## Si dangling bond back-bonded to two Si and one O near the interface of the HfO2/SiO2/Si(001) stack, 0.6 Å into the Si from interface 1, the upper (001) face of Si against SiO2, total charge 0, reaction: Si• + HF → Si-F + H
HSE06 results
remark: one path at one site in one model; the released atom ends up bonded, not free; not checked against measurements
ETS − E(DB⁰) − E(HF, gas): 0.98 eV
EFS relative to neutral DB + HF(g): -0.69 eV
ΔE(∞), reactants and products each at infinite separation: -0.02 eV

## Ni in place of one Sc atom 2.6 Å below the Al/Sc-terminated Al3Sc(111) surface
rev-vdW-DF2 results
Δz of Ni from the topmost clean-surface atoms (positive outward): -2.94 Å
Ni displacement from the ideal lattice site: 0.58 Å
shortest Ni–Al distance: 2.48 Å
net charge on nickel (Bader partitioning): -1.50 e
largest host-lattice atomic displacement u_max: 0.27 Å

## InGaZnO4 (R3m) containing 1.4×10²¹ cm⁻³ of Ce_Ga defects (11.1% of Ga sites), Ga/Zn layer-ordered crystal, periodic neutral dopants, pristine r2SCAN cell, no SOC
TASK on r2SCAN geometries results
remark: not checked against measurements; dopant states pin the Fermi level, so the carrier count is an estimate
CBM weight on Ce: 10 %
minority-minus-majority spin splitting of the conduction band minimum (CBM): 0.147 eV

## cleavage of the SbBr2–F bond in gas-phase SbFBr2
PBE0-D3(BJ)//ωB97X-D3(BJ) results
remark: not checked against measurements
energy required to break the bond at T = 0 K: 4.39 eV